First-principles data

When a surface Zr atom (bonded to 6 O; 1.9 Å below the adsorbate-free surface's top heavy atom) beside the adsorbed product of the step O-H* + (O)2Zr(NMe2)2* → (O)3Zr(NMe2)* + HNMe2 (earlier: Zr(NMe2)4 binds at O-H and loses NMe2 as HNMe2, then the grafted group loses NMe2 as HNMe2 to another O-H) on OH-terminated m-ZrO$_{2}$($\bar{1}$11) (4.5 bridging OH nm⁻²) (at a coverage of 0.75/nm²) is calculated with HSE06 ΔSCF on r2SCAN+rVV10 geometries (remark: its lab check passed, but had no case like this; its calibration, in a metal, may not carry over; the product may have lower forms; less sure for a transition metal in a compound), the Zr 3d5/2 binding energy (referenced to the vacuum level of the adsorbate-free surface, calibrated to one measured line) is 186.09 eV.